NbS2Br2, atomically thin sheet by HSE => calculated widest gap near the Fermi level 2.643 eV, calculated gap between filled and empty levels 2.643 eV
LaRhCoAs2 (P4/nmm), Ga substituting for As (5-fold site), 12.5% Ga by r²SCAN => lattice constant a 4.253 Å, lattice constant c 9.635 Å, mean distance from the doped site to its 5 nearest neighbours 2.545 Å, change in volume per atom 0.581 %